First-principles data

Calculations on a single gas-phase pair of neutral O and Fe atoms (lowest-lying state found, central collision (b = 0), energy in the centre-of-mass frame) with scalar-relativistic r2SCAN (remark: not checked against measurements) yield a distance of closest approach (at 1 eV) of 1.218 Å, a distance of closest approach (at 3 eV) of 1.179 Å, a distance of closest approach (at 10 eV) of 1.082 Å, a distance of closest approach (at 30 eV) of 0.924 Å, a distance of closest approach (at 100 eV) of 0.719 Å and a distance of closest approach (at 300 eV) of 0.548 Å.

With scalar-relativistic r2SCAN, we obtain for a single gas-phase pair of neutral Br and Ru atoms (lowest-lying state found, central collision (b = 0), energy in the centre-of-mass frame) (remark: not checked against measurements) a distance of closest approach (at 1 eV) of 1.798 Å, a distance of closest approach (at 3 eV) of 1.727 Å, a distance of closest approach (at 10 eV) of 1.580 Å, a distance of closest approach (at 30 eV) of 1.379 Å, a distance of closest approach (at 100 eV) of 1.124 Å and a distance of closest approach (at 300 eV) of 0.890 Å.

With CCSD(T)//ωB97X-D3(BJ), we obtain for the loss of Br⁻ from HfBr4 on gas-phase electron attachment to leave neutral HfBr3 (remark: not checked against measurements) a thermochemical threshold energy at 0 K of 1.24 eV.

With DFT (r2SCAN), we obtain for the As_Si-V_Si complex in MnP-type NiSi [Pnma] (most stable configuration on the diffusion path) (remark: not checked against measurements) a relaxation volume of -0.9 Å³.

With DFT (r2SCAN), we obtain for an added fluorine atom in amorphous Ti42Si8N50 (in one cell, at the highest saddle of the easiest endless path, with nearby atoms Ti 1.97, Ti 2.01, N 2.15, N 2.25 Å away) (remark: a learned potential made the glass) a Bader charge of F of -0.77 e, a rough partial volume of F of 11.3 Å³, a change in the cell's magnetic moment on adding F of 1.53 μB and a largest displacement of a host atom (one of N) of 0.56 Å.

With DFT (r2SCAN), we obtain for an O atom (bonded to 4 Zn; 3.75 Å from the defect) at interstitial H (charge +1; as a hydroxyl; nearest metals Zn at 2.5 Å, In at 2.6 Å, In at 2.7 Å, In at 3.1 Å and Ga at 3.2 Å) in amorphous InGaZnO_x (In/Ga/Zn molar ratio 5/1/6) (remark: such values missed their lab check; a learned potential made the glass) a quadrupole coupling C_Q of ¹⁷O of -2.91 MHz and a field-gradient asymmetry η of 0.51.

With r2SCAN-D4/SMD//B3LYP-D4, we obtain for Ge-Ge bond cleavage in GeH(GeH3)(OH)-GeH3 (a cluster model of germanium) by HF2⁻ in aqueous solution (microsolvated by 3 additional H2O, c(etchant) = 1 mol/L, direct path without an adduct) (remark: this method missed its lab check) a Gibbs energy of the reactant complex relative to the separated reactants (25 °C) of 16.3 kJ/mol, a Gibbs energy of the first transition state relative to the separated reactants (Ge-F forms and Ge-Ge breaks, 25 °C) of 111.8 kJ/mol, a Gibbs energy of the intermediate relative to the separated reactants (with the bond broken and a new group on the center, 25 °C) of 108.5 kJ/mol, a Gibbs energy of the second transition state relative to the separated reactants (2 H transfers, 25 °C) of 109.9 kJ/mol and a Gibbs energy of the product complex relative to the separated reactants (25 °C) of 3.8 kJ/mol.

Calculations on the reaction Ta(NMe2)5 → C10H29N5Ta* + H* (by C-H scission; Ta(NMe2)5 = pentakis(dimethylamido)tantalum) at a full inhibitor layer of acetylacetone (enol) (bound by Hacac → C5H7O2* + ½ H2; 2.7 per nm²) on clean copper (111) surface (1.48 nm² of surface per supercell) with optB88-vdW//r2SCAN+rVV10 (remark: not checked against measurements; an unconfirmed saddle; the inhibitors move aside, over an unknown barrier) yield a transition-state energy (relative to the separated reactants) of 0.53 eV, an activation barrier (from the adsorbed state) of 1.41 eV and a shift of the transition-state energy by the inhibitor (inhibited less uninhibited surface, each at its best site) of 1.12 eV.

Calculations on a Cl atom (in Cl3Hf; bonded to Hf; Cl-Hf 2.29 Å) of the adsorbed product of the step HfCl4 → HfCl3* + Cl* on adsorbate-free Ge(100) with buckled Ge-Ge dimers in a p(2×2) arrangement (adsorption density 0.78 nm⁻²) with PBEsol ΔSCF on r2SCAN+rVV10 geometries (remark: not checked against measurements; the product may have lower forms; less sure, as electrons probably drifted into a level that the hole pulls down) yield a core-level Cl 2p3/2 binding-energy shift (relative to Cl bonded to Hf in gaseous HfCl4) of -2.19 eV.

With DFT (r2SCAN), we obtain for a Zn atom (neighbours O at 1.96, 1.99, 1.99 and 2.06 Å; nearest metal Ga at 2.82 Å; 4.5 Å from the defect) at an O vacancy (charge +1; the missing O was bonded to 1 Ga and 2 Zn; nearest metals Zn at 1.5 Å, Ga at 2.0 Å, Zn at 2.8 Å, Ga at 3.0 Å and Zn at 3.1 Å) in amorphous Ga-Zn-O with Ga:Zn = 2:1 (remark: a learned potential made the glass; this form is never the stable one in HSE06) a net s spin on the atom (in its PAW sphere) of 0.003 electrons, a net p spin on the atom (in its PAW sphere) of 0.002 electrons and a net d spin on the atom (in its PAW sphere) of 0.001 electrons.

With DFT-PBEsol, we obtain for tetragonal (P42/nmc) ZrO2 with Ni on 9.38% of the cation sites and compensating vacancies on 4.69% of the O sites (stress-free, one quasi-random Zr29Ni3O61 cell) (remark: not checked against measurements) a shortest edge of the pseudocubic cell of 5.053 Å, a middle edge of the pseudocubic cell of 5.094 Å and a longest edge of the pseudocubic cell of 5.095 Å.

With DFT-PBEsol, we obtain for HfO2:Zr (antipolar Pbca, 25% of cation sites, adjacent cation planes ⊥ polar-phase b filled sequentially) (fully relaxed Hf24Zr8O64 supercell) (remark: not checked against measurements) an energy relative to the polar Pca21 phase of -15.3 meV per formula unit.

With r2SCAN + T-matrix and Boltzmann transport, we obtain for an Y_In center in cubic InP [F-43m] (neutral, defect concentration 1 × 10²⁰ cm⁻³) (remark: this method missed its lab check) a lattice thermal conductivity at 300 K (free paths limited by boundaries to 20 nm) of 4.21 W/(m K), a lattice thermal conductivity at 300 K (free paths limited by boundaries to 100 nm) of 9.54 W/(m K) and a lattice thermal conductivity at 300 K (free paths limited by boundaries to 1000 nm) of 17.7 W/(m K).

With harmonic transition-state theory on RPBE//rev-vdW-DF2, we obtain for the reaction cyclo[C(C(C)2)CCC(CH3)(O)CHCH]* → cyclo[C(CC)CCC(CH3)(O)CHCH]* + C* on Ru(10-11) a log10 of the forward rate constant in s⁻¹ (200 °C) of 5.9, a log10 of the forward rate constant in s⁻¹ (300 °C) of 7.3, a log10 of the forward rate constant in s⁻¹ (400 °C) of 8.2 and a log10 of the backward rate constant in s⁻¹ (300 °C, per site at unit coverages) of 0.1.

Calculations on Pt on Si's site next to interstitial C in diamond cubic Si [Fd-3m] (charge +1, spin 1/2, about Cs symmetry, nucleus: Si with 1 C at 1.84 Å, 3 Si at 2.33 to 2.44 Å and 1 Pt at 2.68 Å, 1.84 Å from the atom with the most spin) with r2SCAN on HSE06 geometries (remark: the isotropic part lacks core polarization) yield an isotropic ²⁹Si hyperfine coupling a of 23.5 MHz and an axial ²⁹Si hyperfine coupling b (A∥ = a + 2b) of 0.62 MHz.

Calculations on a Zn atom (neighbours O at 2.08, 2.13, 2.15 and 2.15 Å; H at 1.58 Å; nearest metal Zn at 2.73 Å; 1.58 Å from the defect) at an O vacancy holding one H (charge -1; as H on metal; the missing O was bonded to 1 In and 3 Zn; nearest metals In at 1.4 Å, Zn at 2.2 Å, Zn at 2.4 Å, Zn at 3.0 Å and In at 3.2 Å) in amorphous InGaZnO4 with HSE06 on r2SCAN geometries (remark: such values missed their lab check; a learned potential made the glass; metals trap two of the electrons, and in HSE06 such forms are almost never as stable as charge +1; includes a lasting rearrangement of the glass) yield a quadrupole coupling C_Q of ⁶⁷Zn of -24.6 MHz and a field-gradient asymmetry η of 0.77.

With ωB97M-V/SMD//B3LYP-D4, we obtain for the second transition state in the aqueous cleavage of the Si-N bond of Si(OH)3-NH2 (a cluster model of silicon nitride) by acid hydrolysis with H3O⁺ (3 further explicit waters, etchant at 1 mol/L, associative path; at this point: H transfer) a Si-N Wiberg bond order (bond to the leaving group) of 0.44, an intrinsic atomic orbital charge on the central Si of 1.87 e and an intrinsic atomic orbital charge on the leaving N of -0.76 e.

With HSE06 on r2SCAN geometries, we obtain for Ge-doped 4H-SiC (P6₃mc, 1.56% of C sites substituted, 7.6×10²⁰ cm⁻³) (neutral dopant in a periodic supercell, quasi-cubic site with 4 Si neighbors, undoped r2SCAN lattice parameters, 3m site symmetry, without SOC) (remark: not checked against measurements; another form is close in energy, and other methods may prefer it) a number of free carriers per dopant in the host's bands of 0.00 and a theoretical gap between the doped cell's filled and empty bands (at the sampled k-points) of 2.639 eV.

Calculations on loss of one N atom from adsorbed CCN to the surface, forming C2* and N*, on Si-terminated NiSi2(111) with harmonic transition-state theory on r2SCAN+rVV10//rev-vdW-DF2 (remark: the same calculation in rev-vdW-DF2 missed its lab check on barriers; the surface itself rearranges; a much lower path may exist) yield a log10 of the forward rate constant in s⁻¹ (200 °C) of -11.4, a log10 of the forward rate constant in s⁻¹ (300 °C) of -7.1, a log10 of the forward rate constant in s⁻¹ (400 °C) of -4.2 and a log10 of the backward rate constant in s⁻¹ (300 °C, per site at unit coverages) of 6.0.

With B2GP-PLYP-D3(BJ)//ωB97X-D3(BJ), we obtain for the gas-phase dissociative ionization e⁻ + SbCl3(OH2) → SbCl2(OH2)⁺ + Cl + 2 e⁻ (remark: not checked against measurements) a thermochemical threshold energy at 0 K of 10.51 eV.

Calculations on Re on Sn's site in rutile SnO2 [P42/mnm] with hybrid DFT (HSE06) yield a zero phonon line (hole capture at charge +1) of 1.76 eV, a relaxation energy (hole capture at charge +1) of 0.78 eV, a mean phonon energy (hole capture at charge +1) of 86 meV, a lower bound on the Huang Rhys factor (hole capture at charge +1) of 9.0, a classical barrier to nonradiative capture (hole capture at charge +1) of 0.31 eV and an emission peak if radiative (hole capture at charge +1) of 0.98 eV.

With ωB97M-V//ωB97X-D3(BJ), we obtain for the electron-induced loss of a singly charged chlorine cation from gas-phase CF2Cl2 leaving neutral CF2Cl and 2 free electrons a thermochemical threshold energy at 0 K of 16.50 eV.

Calculations on the Si adatom on Ru/Si-terminated Pnma Ru2Si(010) (unreconstructed surface) with DFT-PBEsol (remark: the same calculation in r2SCAN missed its lab check on pure metals' adatoms; this ideal face wouldn't be stable in equilibrium) yield a migration barrier (along [100]) of 0.58 eV and a migration barrier (across [100]) of 1.60 eV.

With CCSD(T)//ωB97X-D3(BJ), we obtain for the gas-phase dissociative electron attachment e⁻ + ZrMe2 → ZrMe + CH3⁻ (remark: not checked against measurements; a ground state's spin is unsure; spin-contaminated) a thermochemical threshold energy at 0 K of 2.79 eV.